hybrid DFT (HSE06) gives the cubic ordered In₀.₂₅Al₀.₇₅Sb (110) surface in P4̄3m (outermost layer Al₂Sb₂, subsurface InAlSb₂, from the bulk band edges) an electron affinity of 3.66 eV.
r2SCAN+rVV10 predicts that the (010) surface of CuInTeS in Cc (ending in InTe over S, from the bulk band edges) has an electron affinity of 4.47 eV.
DFT (r2SCAN) gives the trigonal MgBe₂N₂ (101̄2) surface in P3̄m1 (outermost layer half a plane of Mg, subsurface Be, from the bulk band edges) an electron affinity of -1.19 eV.
hybrid DFT (HSE06) predicts that the orthorhombic Ba₃TaAs₃O (001) surface in Pnma (outermost layer Ba₃As, subsurface 2 As, from the bulk band edges) has an electron affinity of 1.88 eV.